Computed values

formula & case & theory & remark & binding energy E$_b$ of the ruthenium 3d5/2 level with respect to the Fermi energy after calibration to one experimental line [eV] & E$_B$(Ru 3d5/2) − E$_B$(substrate Ru 3d5/2) [eV] & Ru 3d5/2 XPS shift due to initial-state effects, measured from the substrate's own peak [eV] & Ru 3d5/2 final-state shift vs. the substrate line [eV] \\
\hline
Ru(0001)-(1×1)-H with H in all fcc hollows & surface Ru atom (bonded to 2 H and 9 Ru, and to S of the adsorbate; 0.1 Å above the adsorbate-free surface's top heavy atom; one of 3 alike) beside reacted COS (turned into CHOS (with H from the slab, on Ru)), areal coverage of 0.99 per square nanometer & r²SCAN ΔSCF on r²SCAN+rVV10 geometries & its lab check passed, but had no case like this; other products may be lower & 279.92 & -0.07 & -0.05 & -0.02 \\